Relaxed structures from a DFT study of the reaction SiH3N(CH3)2* → SiH2N(CH3)2* + H* on Si-terminated TaSi2(10-12) precovered with 7.9 CH3 per nm²

They can include metastable forms and reference structures, such as a clean host or a free molecule. Learned potentials proposed many of the starting structures, and made any amorphous part.

A slab (C12H36Si60Ta27), relaxed in rev-vdW-DF2 with the first 45 atoms held:
135
Lattice="14.3049 0 0 -4.6427 10.6756 0 0 0 25" pbc="T T F"
Si 10.787 1.638 6
Si 6.519 2.264 6.038
Si -0.298 5.197 6
Si 9.74 5.822 6.038
Si 2.923 8.755 6
Si -1.344 9.381 6.038
Si 13.721 0.529 6.488
Si 2.636 4.087 6.488
Si 5.857 7.646 6.488
Ta 8.317 0.564 6.88
Si 4.068 1.101 6.86
Ta 11.538 4.123 6.88
Si 7.289 4.66 6.86
Ta 0.454 7.681 6.88
Si 10.509 8.218 6.86
Ta 0.257 3.004 7.31
Ta 3.478 6.563 7.31
Ta 6.698 10.121 7.31
Ta 1.67 0.107 7.74
Ta 4.891 3.665 7.74
Ta 8.112 7.224 7.74
Si 9.069 3.049 7.759
Si -2.015 6.607 7.759
Si 1.205 10.166 7.759
Si 12.182 1.921 8.132
Si 1.098 5.48 8.132
Si 4.319 9.038 8.132
Si 6.761 2.045 8.581
Si 2.493 2.671 8.62
Si 9.981 5.604 8.581
Si 5.714 6.229 8.62
Si -1.103 9.162 8.581
Si 8.935 9.788 8.62
Si 9.695 0.936 9.069
Si -1.389 4.494 9.069
Si 1.831 8.053 9.069
Si 0.042 1.508 9.442
Si 3.263 5.067 9.442
Si 6.483 8.625 9.442
Ta 4.291 0.971 9.461
Ta 7.512 4.53 9.461
Ta 10.733 8.088 9.461
Ta 10.536 3.411 9.891
Ta -0.548 6.97 9.891
Ta 2.672 10.528 9.891
Si 5.049 3.441 10.316
Ta 0.881 4.08 10.288
Si 8.302 7.019 10.326
Ta 4.074 7.62 10.254
Si -2.82 10.578 10.347
Ta 11.964 0.53 10.392
Si 8.124 2.322 10.667
Si 11.385 5.861 10.709
Si 0.288 9.435 10.684
Si 12.799 3.12 11.096
Si 1.694 6.643 11.12
Si 5.898 6.004 11.209
Si 4.94 10.216 11.168
Si 2.709 2.453 11.316
Si 9.07 9.6 11.457
Si 5.605 1.36 11.822
Si 8.886 4.913 11.805
Ta 3.486 4.979 11.949
Si -2.296 8.493 11.869
Ta 0.295 1.472 11.955
Si 10.256 1.88 12.024
Ta 6.645 8.476 11.969
Si -0.704 5.447 12.102
Si 2.509 8.986 12.144
Ta 6.54 3.792 12.376
Ta 3.29 0.212 12.518
Ta 9.69 7.294 12.543
Ta 7.914 0.821 12.762
Ta 11.23 4.307 12.816
Si 4.266 7.339 12.837
Ta 0.073 7.946 12.759
Si 1.177 4.026 12.865
Si 12.294 1.371 13.193
Si 7.297 6.311 13.177
Si 4.19 2.867 13.327
Si -3.762 10.042 13.377
Si 8.858 3.098 13.547
Si -2.214 6.671 13.539
Si 0.996 10.256 13.543
Si 1.983 6.422 13.741
Si 4.791 9.533 13.715
Si -0.828 3.359 13.95
H 6.298 4.241 14.52
C 6.603 5.328 14.668
C 3.2 0.244 14.849
C 11.743 0.647 14.874
H 7.633 0.802 14.859
H 10.808 4.38 14.905
C 9.432 7.154 14.862
H -0.305 7.987 14.872
H 7.174 10.227 14.866
C 6.595 0.337 15.021
C 9.889 3.706 15.047
H 5.678 5.812 15.014
C -1.241 7.347 15.04
H 10.694 0.907 15.071
H 2.397 0.915 15.183
C 3.88 3.138 15.201
H 9.265 6.119 15.18
H 8.564 7.73 15.223
C -4.275 10.069 15.217
H 9.02 9.674 15.342
H -1.672 9.927 15.253
H 4.098 0.572 15.381
H 4.098 4.192 15.409
H 10.295 7.501 15.446
H 6.027 1.142 15.502
H 2.826 2.951 15.453
H 7.335 5.29 15.488
H 0.384 0.439 15.552
H 10.265 2.834 15.598
C 2.247 6.206 15.636
C 4.802 9.071 15.595
H 12.377 1.025 15.689
H 9.275 4.316 15.723
H -0.883 6.507 15.652
H -1.874 8.003 15.655
C -0.483 3.318 15.831
H 5.639 8.385 15.808
H 2.172 10.22 15.751
H 4.503 2.519 15.862
H 3.313 6.195 15.906
H 3.866 8.562 15.871
H -3.606 9.495 15.87
H 1.799 5.272 16.004
H 0.335 2.631 16.094
H -0.191 4.329 16.157
H 1.768 7.048 16.162
H 4.913 9.962 16.23
H 12.924 3.033 16.399
